| Compound | System | Method | Remark | log10 of the uptake selectivity for W(110) over Si<sub>3</sub>N<sub>4</sub> (ratio of rates) at 250 °C | log10 of the uptake selectivity for W(110) over Si<sub>3</sub>N<sub>4</sub> (ratio of rates) at 400 °C |
|---|---|---|---|---|---|
| bare W(110) versus amorphous Si3N4 with 4.3 NH2 and 4.3 NH per nm² | initial uptake of MoCl5 after the inhibitor isopropanol (100 Pa; a full layer wherever it stays), precursor at 10 Pa | transition-state theory on rev-vdW-DF2//r2SCAN+rVV10 (no better than guessing on published processes) | this method missed its lab check on sticking probabilities; first steps on ideal surfaces, not a film's selectivity; one patch of a glass that a learned potential made; the slab has a lower form; this approach missed its lab check on selectivity; uptake on Si3N4 is rough; uptake on W(110) is rough | 0.0 | 0.5 |